According to PBEsol, O substituting for N (next to 6 Mo) in TiMo3N4 [P63/mmc] (1 in 16) has a near-Fermi-level density of states (DOS, window half-width ≈ 0.4 eV) of 0.454 states/eV per atom.
At the r²SCAN level, Bi at the Nb position (Bi_Nb) in trigonal Nb2C [P-3m1] (1 of 18 replaced) shows a near-Fermi-level density of states (DOS, window half-width ≈ 0.4 eV) of 0.368 states/eV per atom.
At the HSE06+D3 level, monoclinic W2S2SeTe [Cm] shows an average spacing between adjacent layers of 6.620 Å.
According to r²SCAN, the (10-10) facet of trigonal MnCr2 [P-3m1] (10.2 Å slab) has a surface energy σ of 3.49 J m-2.
According to PBEsol+DMFT, orthorhombic Cr2Mn3Ta [Cmmm] has a maximum dynamically screened moment of a d shell in the paramagnetic state of 0.520 μB, a highest instantaneous on-site magnetic moment of the d electrons of 2.080 μB and a quasiparticle mass enhancement of 1.481.
At the WC level, the (11-20) facet of rhombohedral Al4AgCo2 [R3m] (7.0 Å slab) shows a net magnetization of 0.30 μB/atom.
According to r²SCAN, Ni substituting for Al in Ta3Al2C [P4132] (1 in 16) has a unit-cell parameter a of 7.048 Å, an average distance from the dopant site to its 12 nearest neighbors of 2.821 Å and a per-atom volume change ΔV/V0 of -0.424 %.
According to PBEsol, a neutral S vacancy in Zr2PdS4 [I41/amd] (28-atom cell) has a computed gap between the highest occupied and lowest unoccupied levels of 0.000 eV.
According to r²SCAN, tetragonal InAu2Ni [P4/mmm] has a near-Fermi-level density of states (DOS, window half-width ≈ 0.4 eV) of 0.449 states/eV per atom.
At the r²SCAN level, the neutral Fe vacancy (V_Fe) (site 2 of 2) in hexagonal AlFe6Ge [P-6m2] (vs. pure elements, 24 atoms/cell) shows an E_f of 1.29 eV.
According to SG4, the (11-20) facet of rhombohedral ZnNiBe6 [R-3m] (3.7 Å slab) (remark: doubtful: it includes the strain energy of another functional's geometry) has a surface energy σ of 1.92 J m-2.
At the BEEF-vdW level, the (110) facet of tetragonal PtCo2 [I4/mmm] (7.4 Å slab) shows a near-Fermi-level density of states (DOS, window half-width ≈ 0.2 eV) of 1.149 states/eV per atom, a spin polarization around the Fermi energy of -64.76 % and a maximum site-projected spin moment of 1.907 μB.
At the r2SCAN+D3(BJ) level, P at the Se position (P_Se) (next to 3 Pt) in trigonal PtSn3S6Se2 [P3m1] (1 of 6 replaced) shows a unit-cell parameter a of 3.676 Å, a c-axis length of 23.21 Å, an average distance from the dopant site to its 3 nearest neighbors of 2.316 Å and a per-atom volume change ΔV/V0 of -0.886 %.
At the LDA level, the neutral Ga vacancy (V_Ga) in tetragonal Ga2BAs3 [I-4m2] (54-atom simulation cell) shows a computed maximum gap around the Fermi energy of 0.361 eV and a computed gap between the highest occupied and lowest unoccupied levels of 0.000 eV.
At the r2SCAN+rVV10 level, the (010) surface of Ag2CdSiS3Se [Cm] (3.9 Å film) shows an ionisation energy of 5.82 eV.
At the HISS level, orthorhombic ordered In0.8Ga0.2Te [Immm] shows a computed energy band gap of 0.00 eV.